{"compound": "ordered AlP₀.₅As₀.₂₅Sb₀.₂₅", "space_group": "#111", "method": "PET-OMAD-S (machine-learned potential)", "remark": "without LO-TO splitting", "highest phonon wavenumber at q = 0 (without LO–TO splitting) [cm⁻¹]": 394}